{"compound": "zinc blende indium(III) phosphide", "space_group": "F-43m, no. 216", "system": "pair made of an indium vacancy and a nitrogen-for-phosphorus substitution, charge -2, spin 1/2, about Cs symmetry, nucleus: In with 4 P at 2.55 to 2.58 Å, 2.55 Å from the atom with the most spin", "method": "DFT-HSE06", "remark": "the isotropic part lacks core polarization", "principal ¹¹⁵In hyperfine value (smallest in size) [MHz]": -97.9, "principal ¹¹⁵In hyperfine value (middle in size) [MHz]": -98.3, "principal ¹¹⁵In hyperfine value (largest in size) [MHz]": -104}